DFT results

MACE-MPA-0 (machine-learned potential) predicts that Mg2CdZnO4 [P4/mmm] (P4mm order with 57% unlike pairs) has an energy relative to the P4mm order with 29% unlike pairs of 3.320 meV/atom. DFT-PBE gives ZnHgMg2O4 [P4mm] (ordered P4mm structure with 57% unlike-atom pairs) an energy relative to the P4mm order with 29% unlike pairs of -0.930 meV/atom.